Computed values

With PBEsol, we obtain for Pt8GeSi7 (Pm) (-0.75% biaxial strain parallel to (010)) a near-Fermi-level density of states (DOS, window half-width ≈ 0.4 eV) of 0.243 states/eV per atom, an energy relative to the unstrained structure of 1.321 meV per atom and an average of the two in-plane principal stresses (tension taken as positive) of -1.605 GPa.
Calculations on SnGeSi5C5 (Cm) (+2% biaxial strain parallel to (001)) with PBEsol yield a near-Fermi-level density of states (DOS, window half-width ≈ 0.4 eV) of 0.164 states/eV per atom, an energy relative to the unstrained structure of 7.532 meV per atom and an average of the two in-plane principal stresses (tension taken as positive) of 3.455 GPa.
With AM05, we obtain for Ir6Fe3GeSi2 (P-3m1) a near-Fermi-level density of states (DOS, window half-width ≈ 0.4 eV) of 0.928 states/eV per atom, a spin polarization near E_F of -47.36 % and a largest local magnetic moment (spin contribution) of 2.850 μ_B.
Calculations on NiWZr (Imma) (spin-restricted) with r2SCAN yield a near-Fermi-level density of states (DOS, window half-width ≈ 0.4 eV) of 1.144 states/eV per atom and an E − E(FM start) of 34.54 meV per Ni atom.